Calculated properties

At the r2SCAN meta-GGA level, a Sn_Ge center in chalcopyrite zinc germanium diarsenide (site fraction 1/8) shows a substitution energy E_sub of 0.0 eV.